Rh2ZnSi (P4/mmm) by DFT-LDA => volume 12.6 Å³ per atom
CuPdZn2 (Pmmn) by HSE06 hybrid DFT => formation energy -0.41 eV per atom